First-principles data

Na3Cr2SbTe6 (C2/m) by r²SCAN+rVV10 → magnetization 0.21 T
MgSb2Zr6 (#189) by r2SCAN → magnitude of CQ(Sb) 67.2 MHz, highest-frequency Sb NQR line 20.1 MHz
C17H16F2O2 (#2) by r²SCAN+rVV10 → F 2p electron count per atom (filled states) 5.3, F 2p-band center vs. VBM (occupied states) -6.06 eV
Pt2InTe3 (P-3m1) by r²SCAN+rVV10 → Pt 5d electron count per atom (filled states) 8.8, mean energy of the filled platinum 5d states measured from the Fermi level -4.13 eV, In 5s electron count per atom (filled states) 1.6, mean energy of the filled indium 5s states measured from the Fermi level -4.97 eV, In 5p electron count per atom (filled states) 1.6, Te 5s electron count per atom (filled states) 1.8
Nb6NiAs2 (P-62m) by r2SCAN → mean interband ε″ (800–2500 nm) 52
C26H30Cl2F2N4O2Pd (P-1) by r²SCAN+rVV10 → formation energy per atom -0.25 eV atom⁻¹
gallium sesquisulfide (#8) by HSE06 → theoretical minimum direct energy gap 2.64 eV, theoretical band gap with SOC 2.64 eV [experiment: Ga2S3 (Cc): band gap 2.8 eV, band gap 3.4 eV]
Ag4AuSn (#38) by r2SCAN → Ag 4d electron count per atom (filled states) 9.9, mean energy of the filled silver 4d states measured from the Fermi level -4.95 eV, Au 5d electron count per atom (filled states) 9.8, mean energy of the filled gold 5d states measured from the Fermi level -4.21 eV, Sn 5s electron count per atom (filled states) 1.6, mean energy of the filled tin 5s states measured from the Fermi level -7.44 eV